DFT results

r2SCAN+rVV10 run on SnMoO5 in No. 14 finished: mass density = 5.80 g/cm^3, energy relative to competing phases = 35 meV per atom, atomisation energy per atom = 5.39 eV/atom
ab initio molecular dynamics (r2SCAN, at a learned potential's melting point) run on Rh2Sb in No. 225, temperature: melting, phases: both finished: AIMD crystal volume at the calculated melting temperature = 18.54 Å³ per atom
DFT (r2SCAN) run on LiSiBO4 in Pc, (010) surface finished: E_surf = 0.97 J/m²
r2SCAN+DMFT at 600 K with a fixed double counting, paramagnetic run on 2H-VSe2, double counting: fixed, bands: r2scan, kelvin: 600 finished: maximum single-axis long-lived local moment of the paramagnetic phase from DMFT = 0.59 μB, highest DMFT-calculated instantaneous local moment along the quantization axis = 1.84 μB
DFT (r2SCAN) run on Cs4AgAu3 in No. 229 finished: mass density = 6.39 g/cm^3, energy relative to competing phases = 42 meV per atom, atomisation energy per atom = 2.22 eV/atom
r2SCAN+U run on Mo2O5 in No. 59 finished: mass density = 4.69 g/cm^3
DFT (r2SCAN) run on TaMoO4 in No. 2 finished: magnetization M = 0.00 μB/atom
DFT (r2SCAN) run on V3SnSb2 in P21/m finished: mass density = 6.75 g/cm^3, energy relative to competing phases = 113 meV per atom, atomisation energy per atom = 3.84 eV/atom, total DOS at the Fermi energy = 0.77 per eV per atom
DFT (r2SCAN) run on ScIn2N3 in No. 36 finished: energy relative to competing phases = 102 meV per atom, atomisation energy per atom = 4.56 eV/atom
r2SCAN+rVV10 run on SnCF8 in No. 8 finished: magnetization M = 0.00 μB/atom
r2SCAN+rVV10 run on CrRuTe3 in P2/m finished: maximum atomic magnetic moment μ_max = 3.78 μB, volume magnetization μ_0M = 0.30 T, absolute spin polarisation at the Fermi level = 95 %, energy of the lowest non-ferromagnetic order relative to the ferromagnetic state = -6 meV per magnetic atom
DFT (r2SCAN) run on LiFeP2O7 in No. 2 finished: compression modulus = 74 GPa